DFT results

1. Si-doped m-Hf0.5Zr0.5O2 (P21/c), 6.25 cat% Si, no applied stress, one SQS realization with cell contents Hf15Zr15Si2O64: r2SCAN (remark: not checked against measurements) relative energy (polar Pca2_1 phase = 0) -49.4 meV per formula unit
2. amorphous-phase InGaZnO4, O atom (bonded to 2 Ga and 2 Zn at 1.88 to 2.07 Å), defect-free quenched configuration #4: r2SCAN (remark: such values missed their lab check; a learned potential made the glass) NQCC C_Q for ¹⁷O 4.09 MHz, η (EFG) 0.31
3. adsorbed RhCl(CO) on Rh(111) with preadsorbed CO at 6.0 per nm², supercell area of 1.01 nm²: rev-vdW-DF2 shortest Rh-Rh bond length at the adsorbate/surface interface 2.51 Å, minimum adsorbate–surface C–Rh distance 2.05 Å, minimum adsorbate–surface Cl–Rh distance 2.43 Å, intra-adsorbate Rh–C bond length 1.95 Å, intra-adsorbate C–O bond length 1.17 Å, intra-adsorbate Rh–Cl bond length 2.33 Å
4. α-cristobalite SiO2(101) with 4.9 Si-H per nm², reaction BuSH → SBu* + H* (by S-H scission, opening one of the surface's Si-O bonds; BuSH = butanethiol), 1.63 nm² cell, gas at 10 Pa: transition-state theory on rev-vdW-DF2//r²SCAN+rVV10 (remark: this method missed its lab check on sticking probabilities; the product can fall back, so it assumes a further step that takes 1 s; with estimated vibrations) log10 of the net turnover frequency in s⁻¹ at 150 °C, neglecting competing reactions -26.1, log10 of the net turnover frequency in s⁻¹ at 250 °C, neglecting competing reactions -23.8, log10 of the net turnover frequency in s⁻¹ at 350 °C, neglecting competing reactions -22.2, log10 of the net turnover frequency in s⁻¹ at 450 °C, neglecting competing reactions -21.0
5. aqueous Si(SiH3)3–F + H3O⁺ acid hydrolysis reaction (Si–F cleavage, cluster model of Si following a halogen etch), 1 further explicit water, etchant at 1 mol/L, direct path with no adduct: LC-ωPBE-D3(BJ)/SMD//B3LYP-D4 (remark: this method missed its lab check; the change with temperature is unreliable; rough, as its top isn't a saddle; with so few waters the separated reactants lie too high, so the etchant seems too reactive) per-bond log10 TST rate (rate in s⁻¹) for 1 M etchant at T = 80 °C -3.6, per-bond log10 TST rate (rate in s⁻¹) for 1 M etchant at T = 160 °C -1.9
6. bare Ru(0001), reaction RuCpEt(CO)2 → C9H9O2Ru* + H* (by C-H scission; RuCpEt(CO)2 = dicarbonyl(cyclopentadienyl)(ethyl)ruthenium) at a full inhibitor layer of aniline (bound by aniline → C6H6N* + ½ H2; 1.9 per nm²), 1.57 nm² cell: optB88-vdW//r²SCAN+rVV10 (remark: not checked against measurements) ΔE_rxn (separated reactants → adsorbed products) -1.40 eV
7. clean (110)-oriented RuAl surface, O atom (bonded to Mo, and to Al and 2 Ru of the surface) of intact adsorbed MoOCl4, areal coverage of 1.00 per square nanometer: PBEsol ΔSCF on r²SCAN+rVV10 geometries (remark: not checked against measurements; at best metastable, as a reacted form is lower) O 1s XPS chemical shift referenced to O bonded to Mo in the free MoOCl4 molecule after addition of the adsorbate-free surface's work function -2.93 eV
8. α-AlF3(01-12) with one added AlF3 unit, reaction Al* + 3 F* + 3 HNMe2(g) → Al(NMe2)3(g) + 3 HF(g) at the added Al atom (originally bonded to 5 F), 1.92 nm² cell: HSE06-D3(BJ)//r²SCAN+rVV10 (remark: r2SCAN+rVV10 missed its lab check on which materials etch) overall reaction energy per removed atom 6.17 eV
9. polar o-ZrO2 with 6.25% of the cations replaced by Al and 1.56% of the O sites left vacant as compensation, coherent with the (001) plane of the polar phase at +2% biaxial strain, in its own most stable orientation, one SQS supercell (Zr30Al2O63): r²SCAN+rVV10 (remark: not checked against measurements) theoretical band gap E_g (counting any defect levels) 3.97 eV
10. Si(100)-(2×1):H with H–Si–Si–H dimers, Ru atom (in C5H5Ru; bonded to 5 C, and to 3 Si of the surface) of the adsorbed product of the step Si-H* + RuCp2 → Si-Ru(C5H5)* + CpH, areal coverage of 0.85 per square nanometer: PBEsol ΔSCF on r²SCAN+rVV10 geometries (remark: its lab check passed, but had no case like this; its calibration, in a metal, may not carry over; the product may have lower forms; less sure, as electrons probably drifted into a level that the hole pulls down; less sure for a transition metal in a compound) Ru 3d5/2 BE (vs. E_vac of the adsorbate-free surface, one-point calibration to experiment) 284.64 eV
11. regular Al-O bond near the amorphous Al2O3/bixbyite In2O3(001) interface, 2.0 Å into the amorphous Al2O3 from interface 2, total charge 0, reaction: Al-O + H2 → Al-H + H-O: HSE06 + transition-state theory with a kT/h prefactor (remark: one path at one site in one model; may include a change elsewhere in the stack; not checked against measurements) log10 of the ZPE-corrected forward rate constant in s⁻¹ at 125 °C 9.8, log10 of the ZPE-corrected forward rate constant in s⁻¹ at 400 °C 11.3, log10 of the reverse-reaction rate per second with zero-point vibrational energy correction, 125 °C 6.5, log10 of the reverse-reaction rate per second with zero-point vibrational energy correction, 400 °C 9.4
12. gas-phase dissociation BCl2(OMe) → BCl2 + OCH3: B2GP-PLYP-D3(BJ)//ωB97X-D3(BJ) (remark: not checked against measurements) dissociation energy at 0 K 5.80 eV
13. gaseous Zn2(S2CNEt2)2(Et)2 in the saturated vapor over solid Zn2(S2CNEt2)2(Et)2, molecular crystal, space group P21/c, Z = 2 in the primitive cell: r²SCAN+rVV10//rev-vdW-DF2 (remark: the same calculation in rev-vdW-DF2 missed its lab check on differences between like compounds; melting and decomposition are ignored) vapour-phase mole fraction at the temperature where the vapour pressure reaches 1 Torr 0.00016
14. aminated m-HfO2(001) surface with bridging NH2 and bridging OH coverages of 3.8 and 3.8 nm⁻², respectively, O atom (in C5H7O2; bonded to C, and to 2 Hf of the surface) of reacted acetylacetone (enol) (split into C5H7O2 (on Hf) and H (on N)), areal coverage of 0.95 per square nanometer: r²SCAN on r²SCAN+rVV10 geometries (remark: the surface is metastable, as it has a lower form; other products may be lower) net Bader charge of the oxygen atom in the ground state -1.28 e, q_Bader(O) with the core hole (hole charge included) -0.76 e, gain in QTAIM electron population of the adsorbate due to the core hole (exaggerates the charge transfer) 0.21
15. Ne–Hf pair (neutral atoms, isolated), zero of energy at infinitely separated atoms, lowest electronic state obtained: scalar-relativistic Hartree-Fock (remark: not checked against measurements) two-body interaction energy at 0.6 Å separation 573.2 eV, two-body interaction energy at 0.7 Å separation 324.8 eV
16. SiO2/4H-SiC (polar faces), Si atom (bonded to 1 H at 1.46 Å and 3 C at 1.88 to 1.90 Å; 0.8 Å into the 4H-SiC from the interface at the Si face (0001) of 4H-SiC) in a stack: HSE06 (remark: one small model of the interface) IAO-derived net atomic charge q(Si) in the ground state 0.90 e
17. reaction Hf(NH3)CpCl2* → Hf(NH3)CpCl* + Cl* on Hf/N-terminated HfN(100): harmonic transition-state theory on r²SCAN+rVV10//rev-vdW-DF2 (remark: the same calculation in rev-vdW-DF2 missed its lab check on barriers; the program warned about an electronic state) log10 of the forward rate constant in s⁻¹ at 200 °C 9.8, log10 of the forward rate constant in s⁻¹ at 300 °C 10.4, log10 of the forward rate constant in s⁻¹ at 400 °C 10.8, log₁₀(k_−1/s⁻¹), reverse step, per site with θ = 1 for each reacting adsorbate, T = 300 °C 8.7
18. the gas-phase dissociation SeO2Cl⁻ → SeO2⁻ + Cl: ωB97M-V//ωB97X-D3(BJ) (remark: not checked against measurements) dissociation energy (T = 0 K) 3.19 eV
19. 0.5 ML O(3-fold hollow)/Mo(110)-(2×1), surface Mo atom (bonded to 2 O and 10 Mo, and to Cl of the adsorbate; 1.1 Å below the adsorbate-free surface's top heavy atom) beside reacted SiH2Cl2 (split into ClH2Si (on O) and Cl (on Mo)), areal coverage of 0.89 per square nanometer: r²SCAN+rVV10 (remark: other products may be lower) length of the shortest molybdenum–oxygen bond 2.04 Å, largest bond length d(Mo–O) 2.22 Å, shortest Mo–Mo bond length 2.68 Å, maximum bond distance r_max(Mo–Mo) 3.17 Å, Mo(surface)-Cl(adsorbate) bond distance 2.55 Å
20. AlH2(N(CH3)2) adsorbed on Al/Ir-terminated IrAl(110): RPBE//rev-vdW-DF2 (remark: the same calculation in rev-vdW-DF2 missed its lab check; a bond is so stretched that an adsorbate may be little more than its pieces) chemisorption or physisorption energy (negative if bound) -3.04 eV, ΔE_form (ref. Al(s), CH4(g), NH3(g), H2(g)) -0.28 eV
21. gaseous GeF4(SMe2), name: (dimethyl sulfide)tetrafluorogermanium: ωB97X-D3(BJ) zero-point energy correction 2.406 eV
22. PtSn4-type IrSn4, relaxed using the r2SCAN functional, c the shortest axis and b the longest: r²SCAN+SOC + Boltzmann transport with a constant mean free path (remark: the same calculation in r2SCAN missed its lab check) Hall carrier density at 295 K from the absolute value of the average Hall coefficient 1.92 ×10²² cm⁻³, μ_H/λ at 295 K (mean free path λ in nm) 1.55 cm²/(V s)
23. an isolated pair of neutral Ti and Y atoms, lowest electronic state found, spin-unrestricted: scalar-relativistic MP2 (remark: less sure, as one determinant describes the pair poorly; unlike r2SCAN's) 2M_S at R = 2 Å 3, 2M_S at R = 2.2 Å 1
24. SiH2I2 on Ni/Si-terminated NiSi(111): r²SCAN+rVV10//rev-vdW-DF2 (remark: the same calculation in rev-vdW-DF2 missed its lab check; some starts fell apart, so it may be short-lived) chemisorption or physisorption energy (negative if bound) -0.73 eV, formation energy E_f with respect to gaseous HI, SiH4 and H2 -2.13 eV